Calculated properties

formula, system, functional, remark, result
SiFI3* → SiFI2* + I* on Co/Si-terminated CoSi2(110), -, harmonic transition-state theory on RPBE//rev-vdW-DF2, "the reactant is unbound in this method, so this means little", log10 of the forward rate coefficient in s⁻¹ at 200 °C 10.5; log10 of the forward rate coefficient in s⁻¹ at 300 °C 11.0; log10 of the forward rate coefficient in s⁻¹ at 400 °C 11.3
reaction Cu(iPr-amd)* → Cu(CH3CH(CH3)NC(CH3)NC(CH3)CH3)* + H* on Al/Cu-terminated θ-CuAl2(101), "iPr-amd: N,N'-diisopropylacetamidinate", harmonic transition-state theory on r2SCAN+rVV10//rev-vdW-DF2, the same calculation in rev-vdW-DF2 missed its lab check on barriers, "log10 of the forward rate coefficient in s⁻¹ at 200 °C 0.4; log10 of the forward rate coefficient in s⁻¹ at 300 °C 2.8; log10 of the forward rate coefficient in s⁻¹ at 400 °C 4.5; log10 of the reverse rate coefficient in s⁻¹ per surface site at 300 °C, for unit coverages of the reacting species 6.7; log10 γ at 300 °C, γ = reaction probability per gas-surface collision 0.0"